Simulation summary

We ran SevenNet-l3i5+D3(BJ) (machine-learned potential) on a nanosheet of rhombohedral Cd₂I₃Cl (R-3m, no. 166) (1 layer) and found that its cleavage energy is 0.19 J/m2. We ran DFT (PBEsol) on a Hᵢ⁰ center in orthorhombic InGaPSb (P222₁, no. 17) (32-atom cell, from the pure elements) (remark: doubtful: it includes the strain energy of another functional's geometry) and found that its defect formation enthalpy ΔH_f is 0.49 eV. We ran HSE06@PBE on the (100) surface of stishovite (SiO2) (P42/mnm) (16.9 Å film) and found that its EA is 3.40 eV. Experiment gives SiO2 (phase not stated) an electron affinity of 0.9 eV. We ran RPBE on monoclinic SnPbSi₆C₄Ge₄ (Pm, no. 6) (remark: doubtful: it includes the strain energy of another functional's geometry) and found that its ΔH_f is 0.46 eV/atom. When hexagonal ScHf₄AlN₂ (P-6m2, no. 187) is calculated with DFT (PBE), the average DOS within approximately ±0.4 eV of the Fermi level is 0.620 states/eV per atom. When rhombohedral GaAlSb₂ (R3m, no. 160) is calculated with DFT (PBE), the ΔH_f is -0.17 eV/atom. We ran DFT (LDA) on a (10-10) thin film of AuAgSn₂ (about 7 Å thick) and found that its unit-cell edge length a is 4.292 angstrom, its lattice constant b is 5.486 angstrom, its mean nearest-neighbor separation is 2.734 angstrom and its vertical height h between the lowest and highest atoms is 5.658 angstrom. We ran DFT (PBEsol) on a Mn_Co center in tetragonal CoNiSi₄ (P4/mmm, no. 123) (1 in 4) and found that its unit-cell edge length a is 3.780 angstrom, its c-axis length is 5.346 angstrom, its mean dopant-site bond length (CN = 8) is 2.301 angstrom and its volumetric strain based on volume per atom is 0.685 %.